| crystal | symmetry | case | functional | remark | E_f [eV] |
|---|---|---|---|---|---|
| CoNiZnGe | F4̄3m | neutral germanium-on-nickel antisite (Ge_Ni), 32-atom cell, from the pure elements | r²SCAN+rVV10 | doubtful: it includes the strain energy of another functional's geometry | 3.23 |
| Ca₆Sn₂O | Fm3̄m | neutral vacant tin site (Va_Sn), 36-atom cell, from the pure elements | GGA-PBEsol | doubtful | 3.73 |
| AuCuNi₃Sn₂ | P1 | neutral tin-on-gold antisite (Sn_Au), 35-atom cell, from the pure elements | GGA-PBEsol | - | -0.45 |
| MgLa5Sc2 | I4mm | neutral Mg interstitial, 32-atom cell, from the pure elements | MACE-MPA-0 (machine-learned potential) | doubtful: it relaxed to a cell whose proportions differ from the given one's by over 8% | 0.96 |
| Ca₂ZnO₃ | Immm | neutral vacant oxygen site (Va_O) (site 2 of 2), 30-atom cell, from the pure elements | HSE06 hybrid DFT | - | 5.43 |
| InCoTiSe₃ | P2₁/m | neutral interstitial indium (Inᵢ), 36-atom cell, from the pure elements | GGA-PBEsol | - | 0.52 |
| In₃GaAl₂Sb₆ | P2 | neutral vacant indium site (Va_In) (site 1 of 2), 24-atom cell, from the pure elements | GGA-PBEsol | - | 2.25 |
| CrB-type HfPt | - | neutral platinum-on-hafnium antisite (Pt_Hf), 24-atom cell, Hf-rich | r²SCAN+SOC | doubtful: it includes the strain energy of another functional's geometry | 4.49 |